{"formula": "C42H22O2N6S8", "sg": "P-1", "xc": "HSE06+D3", "heat of formation [eV per atom]": 0.07}
{"formula": "SrMg3In", "sg": "I4mm", "xc": "r²SCAN", "heat of formation [eV per atom]": -0.18}
{"formula": "Ga2Ge", "sg": "Pmna", "xc": "r²SCAN", "heat of formation [eV per atom]": 0.06}
{"formula": "CaBe4CN2", "sg": "P4/mmm", "xc": "r²SCAN", "heat of formation [eV per atom]": -0.88}
{"formula": "Pt2Au2IrO5", "sg": "Pmn2_1", "xc": "r²SCAN", "heat of formation [eV per atom]": -0.50}
{"formula": "Sr2Sb2Te3", "sg": "C2/c", "xc": "rev-vdW-DF2", "heat of formation [eV per atom]": -0.93}
{"formula": "TeO3", "sg": "C2/c", "xc": "r2SCANh", "heat of formation [eV per atom]": -0.64, "experimental value": "TeO3 (R-3c): formation enthalpy -348 kJ/mol (298 K)"}
{"formula": "CrF3 (chromic fluoride)", "sg": "R-3c", "xc": "r2SCAN+U", "heat of formation [eV per atom]": -2.91, "experimental value": "CrF3 (hexagonal, R-3c): formation enthalpy -1159 kJ/mol (298 K)"}
{"formula": "LiMgZnCoMn2O8", "sg": "P2_12_12_1", "xc": "r2SCAN+U", "heat of formation [eV per atom]": -2.03}
{"formula": "SrLa2ZnO5", "sg": "Pnma", "xc": "r²SCAN", "heat of formation [eV per atom]": -2.95}
{"formula": "Cu3Si3B2", "sg": "P-1", "xc": "r²SCAN", "heat of formation [eV per atom]": 0.06}
{"formula": "Ga5C", "sg": "P-6m2", "xc": "r²SCAN", "heat of formation [eV per atom]": 0.33}
{"formula": "Ti3Si", "sg": "Cmcm", "xc": "r²SCAN", "heat of formation [eV per atom]": -0.48}
{"formula": "Cr6C", "sg": "C2/m", "xc": "r²SCAN", "heat of formation [eV per atom]": 0.02}
{"formula": "PtHfIrO6", "sg": "P4_2nm", "xc": "r²SCAN", "heat of formation [eV per atom]": -1.71}
{"formula": "Li2Nb3O3", "sg": "Cm", "xc": "r²SCAN", "heat of formation [eV per atom]": -1.93}
{"formula": "La3Co14Ir", "sg": "P-62m", "xc": "r²SCAN", "heat of formation [eV per atom]": 0.01}
{"formula": "MgRu3Sb3", "sg": "Pm", "xc": "r2SCAN+rVV10", "heat of formation [eV per atom]": -0.19}
{"formula": "Pd2C", "sg": "Pmmn", "xc": "r²SCAN", "heat of formation [eV per atom]": 0.08}
{"formula": "TiNi4P2", "sg": "P4_2/mnm", "xc": "r²SCAN", "heat of formation [eV per atom]": -0.72}
{"formula": "Zr2MoO6", "sg": "P-1", "xc": "r2SCAN+U", "heat of formation [eV per atom]": -3.17}
{"formula": "Ti3NbAs5", "sg": "Cm", "xc": "r2SCAN+rVV10", "heat of formation [eV per atom]": -0.82}
{"formula": "NiCo2S6", "sg": "Pbca", "xc": "r²SCAN", "heat of formation [eV per atom]": -0.44}
{"formula": "Mg2W3O8", "sg": "P6_3mc", "xc": "r2SCANh", "heat of formation [eV per atom]": -2.41}